We ran OFR2 on a neutral H interstitial in Zr3Nb2N5 (C2/m) (30-atom cell) and found that its DOS within ~0.4 eV of EF is 0.305 states/eV per atom.

We ran vdW-DF-C09 on AlMo14W (No. 123) and found that its DOS within ~0.4 eV of EF is 0.592 states/eV per atom.

When F substituting for B (9-fold site) in Nb3B4 (C2/m) (1 in 20) is calculated with HSE06, the DOS within ~0.4 eV of EF is 0.239 states/eV per atom.

We ran TM on BiIn2Mg (No. 123) (remark: doubtful) and found that its DOS within ~0.4 eV of EF is 0.465 states/eV per atom.

When C(i)[0] in Pt12W (No. 204) (simulation box of 26 atoms) is calculated with AM05, the DOS within ~0.4 eV of EF is 0.998 states/eV per atom.

When B(i)[0] in Pd3Sb2S2 (No. 199) (simulation box of 28 atoms) is calculated with r2SCAN+SOC (remark: doubtful: the cells may differ in a second way, such as a distortion that only some of them made, so their differences needn't come from the stated change), the DOS within ~0.4 eV of EF is 0.335 states/eV per atom.

We ran GFN1-xTB (tight binding) on Bi(Se) in W3NbS6Se2 (No. 44) (1 of 4 replaced) and found that its DOS within ~0.4 eV of EF is 0.483 states/eV per atom.

When HfPt3La2Ge4 (No. 115) is calculated with SG4, the DOS within ~0.4 eV of EF is 0.389 states/eV per atom.